{"formula": "tetragonal rutile SnO2", "case": "Nb-on-Sn substitution adjacent to a vacancy on the Sn sublattice, charge -2, spin 1/2, about C1 symmetry, nucleus: Sn with 6 O at 2.04 to 2.08 Å, 3.98 Å from the atom with the most spin", "xc": "HSE06", "remark": "the isotropic part lacks core polarization", "Fermi contact term of the ¹¹⁹Sn hyperfine interaction [MHz]": 20.7, "anisotropic ¹¹⁹Sn hyperfine coupling constant b (A∥ = a + 2b) [MHz]": -0.33}